| formula | symmetry | theory | remark | result |
|---|---|---|---|---|
| ScPt6Sb | P4/mmm | DFT (r2SCAN) | - | quadrupole coupling size (Sb) 42.0 MHz; highest NQR line (Sb) 12.6 MHz |
| FrH2Cl | Pmmn | hybrid DFT (HSE06) | - | calculated least direct gap 6.38 eV; calculated band gap with spin-orbit coupling 6.10 eV; calculated least direct gap with spin-orbit coupling 6.22 eV |
| CuS₂ | Pa-3, cubic | r²SCAN+rVV10 | - | energy of formation -0.21 eV per atom |
| Y₄IrAg | F-43m, cubic | DFT (r2SCAN) | - | states at the Fermi level 0.96 per eV per atom |
| KNaLaBiO₅ | P4/nmm, tetragonal | DFT (r2SCAN) | - | energy of formation -2.05 eV per atom |
| Ag₅Zn | P4/mmm, tetragonal | DFT (r2SCAN) | - | field gradient Vzz (Zn) -1.00 ×10²¹ V/m²; field gradient's asymmetry (Zn) 0.00; quadrupole coupling size (Zn) 2.95 MHz; highest NQR line (Zn) 0.885 MHz |
| PtAuCl₄ | P-1, triclinic | r²SCAN+rVV10 | - | energy above hull 73 meV/atom; cohesive energy 2.99 eV/atom; density 6.24 g/cm³; formation energy with spin-orbit coupling -0.454 eV/atom |
| Ca₃Ir₄Si₄ | I-43m, cubic | DFT (r2SCAN) | metallic, and in good metals electrons carry most of the heat | electronic thermal conductivity by Wiedemann Franz at 300 K (PBEsol + spin-orbit coupling) 5.1 W/(m K); bulk over shear modulus 2.43; longitudinal sound speed 5.25 km/s; transverse sound speed 2.71 km/s; mean sound speed 3.03 km/s; Debye temperature 340 K; minimum lattice thermal conductivity 0.85 W/(m K) |